Calculated properties

Compound & System & Theory & Remark & Result \\
\hline
amorphous gallium zinc oxide with an atomic Ga:Zn ratio of 5:1 & Ga atom (bonded to 5 O; 3.38 Å from the defect) at an O vacancy with one H 4.0 Å away (charge +1; as H on metal; the missing O was bonded to 3 Ga; the metals nearest to the vacant site are Ga at 1.7 Å, Ga at 2.1 Å, Ga at 2.4 Å, Ga at 3.0 Å and Ga at 3.4 Å) & LAK on r²SCAN geometries & such values missed their lab check; a learned potential made the glass; includes a lasting rearrangement of the glass & quadrupole coupling C_Q of ⁷¹Ga -13.9 MHz \\
Ga$_{2}$O$_{3}$ in the amorphous state & Ga atom (bonded to 4 O; to 5 O without the defect; 2.20 Å from the defect) at an O vacancy (charge +2; the missing O was bonded to 3 Ga; nearest metals Ga at 1.9 Å, Ga at 2.2 Å, Ga at 2.9 Å, Ga at 3.0 Å and Ga at 3.2 Å) & LAK on r²SCAN geometries & such values missed their lab check; a learned potential made the glass; includes a lasting rearrangement of the glass & quadrupole coupling C_Q of ⁷¹Ga 18.6 MHz \\
amorphous indium gallium oxide with an atomic In:Ga ratio of 1:1 & Ga atom (bonded to 4 O; 3.91 Å from the defect) at an O vacancy holding one H (charge -1; as H on metal; the missing O was bonded to 4 In; nearest metals In at 2.0 Å, In at 2.1 Å, In at 2.3 Å, In at 2.4 Å and In at 3.8 Å) & HSE06 on r²SCAN geometries & such values missed their lab check; a learned potential made the glass; it may ionize in a larger cell; metals trap two of the electrons, and in HSE06 such forms are almost never as stable as charge +1 & quadrupole coupling C_Q of ⁷¹Ga -9.7 MHz \\
a-InGaZnO (In:Ga:Zn = 3:2:1) & Ga atom (bonded to 4 O at 1.84 to 1.91 Å), pristine, quenched model 5 & LAK on r²SCAN geometries & such values missed their lab check; a learned potential made the glass & quadrupole coupling C_Q of ⁷¹Ga 15.1 MHz \\
amorphous gallium zinc oxide with an atomic Ga:Zn ratio of 1:1 & Ga atom (with a share of the trapped electrons; neighbours O at 1.85, 1.88 and 2.09 Å; nearest metal Ga at 2.52 Å; 1.67 Å from the defect) at an O vacancy holding one H (charge -1; as H on metal; the missing O was bonded to 2 Ga and 1 Zn; nearest metals Ga at 1.2 Å, Ga at 1.7 Å, Zn at 2.7 Å, Ga at 3.5 Å and Zn at 3.6 Å) & r²SCAN & such values missed their lab check; a learned potential made the glass; metals trap two of the electrons & quadrupole coupling C_Q of ⁷¹Ga 28.3 MHz; field-gradient asymmetry η 0.58 \\
a-InGaZnO (In:Ga:Zn = 1:4:1) & Ga atom (neighbours O at 1.84, 1.86 and 1.95 Å; H at 1.56 Å; nearest metal Zn at 2.81 Å; 1.56 Å from the defect) at an O vacancy holding two H (charge 0; as two H on metals; the missing O was bonded to 1 In, 1 Ga and 1 Zn; nearest metals Ga at 1.7 Å, Zn at 2.1 Å, In at 2.3 Å, Ga at 3.3 Å and Ga at 3.7 Å) & LAK on r²SCAN geometries & such values missed their lab check; a learned potential made the glass; the sign means little, as η is near 1 & quadrupole coupling C_Q of ⁷¹Ga -21.5 MHz; field-gradient asymmetry η 0.91 \\
amorphous In-Ga oxide (In:Ga = 1:5) & Ga atom (bonded to 4 O; 3.60 Å from the defect) at an O vacancy holding one H (charge +1; as H on metal; the missing O was bonded to 1 In and 2 Ga; nearest metals Ga at 1.6 Å, Ga at 2.0 Å, In at 2.5 Å, Ga at 3.3 Å and Ga at 3.6 Å) & r²SCAN & such values missed their lab check; a learned potential made the glass & quadrupole coupling C_Q of ⁷¹Ga 23.9 MHz; field-gradient asymmetry η 0.40 \\
a-InGaZnO (In:Ga:Zn = 4:1:1) & Ga atom (bonded to 5 O at 1.83 to 2.15 Å), pristine, quenched model 6 & r²SCAN with semicore states & such values missed their lab check; a learned potential made the glass & quadrupole coupling C_Q of ⁷¹Ga -7.8 MHz \\